DFT results

tetragonal TiW₄ (I4/m)
functional: EAM (force field)
bulk modulus: 246 GPa

Y2Ni3Cu (P63/mmc)
functional: HISS
electronic density of states near the Fermi level (within about 0.4 eV): 0.364 states/eV per atom

Fe2Pd3Au (P4/mmm), (110) surface, 3.9 Å film
functional: HSE06
magnetization M: 1.3 Bohr magnetons per atom

NbMo2CrN2 (P4mm)
functional: PBEsol+DMFT
calculated E_gap: 0.0 eV

triclinic GaAl₇Sb₈ (P1), neutral V_Al (site 2 of 7), 48-atom cell, from the pure elements
functional: r2SCAN
remark: doubtful
energy of formation: 3.1 eV

Pt5Se8Te2 (P-3m1)
functional: r2SCAN+D3(BJ)-ATM
electronic density of states near the Fermi level (within about 0.4 eV): 0.267 states/eV per atom

rhombohedral Mg₅Al₉ (R3̄m), Si_Al (site 1 of 3), 1 in 36
functional: PBEsol
substitution energy E_sub: 0.1 eV

tavorite LiFeSO4F (P-1)
functional: r2SCAN
unit-cell edge length a: 5.160 angstrom
unit-cell edge length b: 5.472 angstrom
unit cell dimension c: 7.217 angstrom

KGeF2Cl (P21/m), (010) surface, 5.9 Å film
functional: r2SCAN+D3(BJ)
electron affinity (EA): 1.9 eV

orthorhombic Hf₄Ir₄Co₂Ni₂AlGa₃ (Fmm2)
functional: PBEsol
mean separation ⟨d⟩ between gallium and its 8 closest neighbors: 2.674 angstrom

rhombohedral NiPtO₃ (R3̄), (112̄0) facet, 10.3 Å film
functional: HISS
remark: not the ground state
magnetization M: 0.3 Bohr magnetons per atom

tetragonal La₈RhGe₅ (I4̄), neutral Nᵢ, 28-atom cell, from the pure elements
functional: TM
remark: doubtful: it includes the strain energy of another functional's geometry
energy of formation: -1.8 eV

AlB3P2As2 (P3m1)
functional: vdW-DF
calculated E_gap: 0.0 eV

trigonal CsSrBiBr₆ (P312), neutral Bi_Br, 27-atom cell, from the pure elements
functional: r2SCAN+D4
energy of formation: 3.7 eV

triclinic Mg₂Pb₆Te₅SSe₂ (P1)
functional: Hartree-Fock
remark: doubtful: it includes the strain energy of another functional's geometry
energy relative to the composition-weighted average of MgPb₃S₃Se and MgPb₃Te₃Se in their Cm forms: -0.700 meV atom⁻¹

orthorhombic CaAg₂SiSe₄ (I222), (100) facet, 14.1 Å film
functional: HISS
remark: doubtful: it includes the strain energy of another functional's geometry
surface formation energy: 0.3 J/m2

Ru3PtGa4 (R-3m), Si substituting for Ga (14-fold site), 1 in 16
functional: r2SCAN
electronic density of states near the Fermi level (within about 0.4 eV): 0.292 states/eV per atom

monoclinic Sr₂In₂Bi₂As (C2/m), neutral V_In, 28-atom cell, from the pure elements
functional: PBEsol
energy of formation: 0.8 eV

triclinic AgLiCdSiSeS₃ (P1)
functional: PET-OMAD-S+D3(BJ) (machine-learned potential)
bulk modulus: 56 GPa

monoclinic SnGeSeTe (Pm)
functional: AK13
calculated largest energy gap near the Fermi level: 0.358 eV
calculated HOMO-LUMO energy gap ΔEHL: 0.358 eV

triclinic PbBi₃Fe₃TiO₁₂ (P1)
functional: Hartree-Fock
remark: not the ground state
highest spin magnetic moment among all atomic sites: 4.439 Bohr magnetons

hexagonal ZrTiB₄ (P6/mmm), (112̄0) facet, 6.2 Å film
functional: LDA
electronic density of states near the Fermi level (within about 0.2 eV): 0.446 states/eV per atom

orthorhombic Mg₂InSbN₄ (Pmn2₁), Na_Mg, 1 in 16
functional: PBEsol
calculated largest energy gap near the Fermi level: 0.938 eV
calculated HOMO-LUMO energy gap ΔEHL: 0.000 eV

monoclinic Ti₂CrTa₃C₆ (C2/m), neutral V_Ta (site 1 of 2), 24-atom cell, from the pure elements
functional: PBEsol
energy of formation: 6.1 eV